Simulation summary

Task: estimate the r2SCAN meta-GGA result for a-Sn-Zn-O (Sn:Zn = 1:2) containing an H_i defect (in charge state -1, bonded as H–O(Zn)2(Sn) with O–Zn 2.07, 2.11 Å and O–Sn 2.25 Å, next O 2.26 Å from H) (remark: a learned potential made the glass; this method's wavenumbers just missed their lab check).
Answer: harmonic O-H stretching frequency 3688 cm⁻¹, length of the O–H bond 0.969 angstrom and net Bader charge of H 0.57 e

Task: estimate the r2SCAN meta-GGA result for a-In-Mg-O (In:Mg = 5:1) containing an H_i defect (charge -1, hydroxyl O bonded to In at 2.13, 2.14 and 2.29 Å, next O at 1.4 Å from H) (remark: a learned potential made the glass; this method's wavenumbers just missed their lab check).
Answer: harmonic O-H stretching frequency 2067 cm⁻¹, length of the O–H bond 1.056 angstrom and net Bader charge of H 0.63 e